We ran LDA on O₈Ti₃Zr (space group P4̄m2) (at 16 GPa) and found that its volume is 11 Å³ per atom.
When Ba₂O₆TiZr (space group Fm3̄m) (+1% biaxial strain in the (001) plane) is calculated with PBEsol (remark: doubtful), the hole effective mass (harmonic mean over directions) is 1.211 m_0.
When Cl₄Cs₆O (space group R3̄c) (+2% biaxial strain in the (0001) plane, other dimensions held) is calculated with HSE06, the computed Eg^dir is 3.002 eV.
When Mo2GaC MAX phase (space group P63/mmc) is calculated with PBEsol, the volume is 13 Å³ per atom.
When a 2D form of NbSe₂ (+2.4% biaxial strain in its plane) is calculated with PBE, the work function Φ is 5.6 eV.
When As₃CsO₆Zn (space group R3) is calculated with r²SCAN, the volume is 19 Å³ per atom.
When Heusler Co2MnGa (space group Fm-3m) (+4.5% uniaxial strain along [110]) is calculated with SevenNet-l3i5 (machine-learned potential), the strain energy Es is 11.13 meV per atom and the uniaxial stress σ (positive in tension) is 7.636 GPa.
When InAlPBi (space group P3m1) (on the lattice of InAlPSb) is calculated with PBE, the mean nearest-neighbour (NN) spacing is 2.573 Å and the mean distance d_avg of the 4 nearest atoms from the Bi site is 2.787 Å.